Simulation summary

| Formula | System | Method | Remark | Energy of the parent bulk crystal relative to the bulk monoclinic (P21/c) phase [meV per cation] |
|---|---|---|---|---|
| freestanding (101)-oriented nonpolar Pbcn ZrO2 thin film with a thickness of 12 cation layers | hkl relative to a 5.0 Å × 5.6 Å × 5.2 Å cell, unpassivated | one-shot HSE06 on r²SCAN+rVV10 orbitals and geometries | not checked against measurements | 108.6 |
| free-standing HfO2 slab (parent phase: cubic Fm-3m, orientation: (110), cation layers: 7) | adsorbate-free, no symmetry breaking allowed | LDA on r²SCAN+rVV10 geometries | not checked against measurements | 166.0 |
| Pca2_1 Hf0.5Zr0.5O2 (111) slab in vacuum (5 cation layers) | polarized along c, alternating planes of hafnium and zirconium, 4 oxygen per 45 Å² of each face exchanged one-to-one for NH | r²SCAN on r²SCAN+rVV10 geometries | not checked against measurements | 54.6 |